DFT results

1. rock-salt ScN: MACE-MPA-0 (machine-learned potential) VRH shear modulus G 163.7 GPa, isotropic Young's modulus in the Voigt–Reuss–Hill (VRH) scheme 381.8 GPa, elastic stiffness constant C11 384.1 GPa, elastic stiffness constant C12 94.14 GPa, elastic stiffness constant C44 177.4 GPa, Voigt-Reuss-Hill Poisson ratio ν_VRH 0.167
2. hexagonal Bi1 Br3 (space group P6₃22), -3% biaxial strain in the (0001) plane: LDA theoretical direct band gap 2.066 eV
3. NiWO4 (space group P2/c), +3% uniaxial strain along [100], other dimensions held: r²SCAN+rVV10 (remark: not the ground state) magnetic moment per atom 0.33 μ_B/atom
4. Sn2S3Se (space group P3m1), at 1 GPa: GW (G₀W₀@PBE) theoretical energy gap 1.15 eV
5. Ge1 S2 Sn1, 2D sheet: RPBE (remark: doubtful: it relaxed to a cell whose proportions differ from the given one's by over 8%) ionization energy 5.25 eV
6. S2 Ta1, 2D sheet, -1.2% biaxial strain in its plane: PBE lowest zone-center optical phonon frequency (negative if imaginary) 223.9 1/cm
7. orthorhombic Se5 Ta2 (space group Cmmm): vdW-DF theoretical energy gap 0.00 eV
8. In2GaAl3P6 (space group Cm): PET-OMat-S (machine-learned potential) lowest zone-center optical phonon frequency (negative if imaginary) 52.97 1/cm